DFT results

According to DFT-HSE06, a complex of interstitial oxygen and a hydrogen interstitial defect (O_{i}–H_{i}) in hexagonal La2O3 in P-3m1 (charge 0, spin 1/2, about Cs symmetry, nucleus: La with 7 O at 2.29 to 2.96 Å and 1 H at 2.81 Å, 4.1 Å from the atom with the most spin) (remark: this charge is never the stable one; the isotropic part lacks core polarization) has a ¹³⁹La Fermi contact hyperfine coupling of 66.6 MHz and a b(¹³⁹La) (A∥ = a_iso + 2b) of 23.5 MHz.